CaCu3 (R-3m, #166) was studied in PET-OMat-S (machine-learned potential), where its lowest optical phonon at the zone centre (negative if imaginary) equals 76.79 cm⁻¹.
Within PBEsol, Cu3Ni4Ge2 (P-3m1) is found to have a volume of 11.3 Å³ per atom.